formula; case; theory; remark; electron affinity [eV]
Bi3SbTe6; nanosheet, -1.5% biaxial strain in its plane; DFT-HSE06; -; 4.0
cadmium chloride; nanosheet, +1% uniaxial strain in its plane, at right angles to a shortest lattice vector; DFT (LDA); -; 4.3
gallium selenide; nanosheet, +1.6% biaxial strain in its plane; DFT-PBE; -; 4.3
S5Se3Sn4; nanosheet, +4.8% biaxial strain in its plane; PBEsol+D3; doubtful; 5.4
SSeW; nanosheet, +3% biaxial strain in its plane; rSCAN; doubtful; 4.1
GeHf2O6Sn; nanosheet, +1.5% biaxial strain in its plane; DFT-PBEsol; doubtful; 2.8
thallium gallium telluride; nanosheet, -0.75% uniaxial strain in its plane, at right angles to a shortest lattice vector; DFT-PBEsol; doubtful; 4.1
Bi2GeTe4; nanosheet; HSE03; doubtful; 4.1
MoS2; sheet; SCAN; -; 4.4
copper aluminum ditelluride; nanosheet, +3% uniaxial strain in its plane, at right angles to a shortest lattice vector; PW91; -; 3.9
ClPPbSr; nanosheet; PBE+D3; doubtful; 4.5
HgVSe2S; sheet, on the lattice of HgPSe2S; DFT-PBE; -; 4.9
SeTeW; nanosheet; DFT-HSE06; doubtful; 3.1
MoSTe; nanosheet; DFT-r2SCAN; doubtful; 3.4
WMoS2Se2; sheet, +3.2% uniaxial strain along a shortest lattice vector, other dimensions held; DFT-HSE06; -; 4.1
TlGaS2; sheet; PBEsol+D3(BJ); doubtful; 4.6
tin disulfide; nanosheet; TPSS; -; 5.2
Hf2S2SeTe; sheet; DFT-r2SCAN; -; 4.8
Ga4SSe3; nanosheet; DFT-r2SCAN; doubtful; 3.7
indium monosulfide; nanosheet, +1.6% uniaxial strain in its plane, at right angles to a shortest lattice vector; DFT-r2SCAN; -; 4.5
cadmium iodide; nanosheet; HSEsol; -; 3.6
TiPtS3Se; sheet, on the lattice of SnPtS3Se; HSE03; doubtful; 5.3
CrFeBr6; sheet, +0.8% biaxial strain in its plane; DFT-PBE; not the ground state; 6.1
gallium nitride; nanosheet; rSCAN; -; 3.1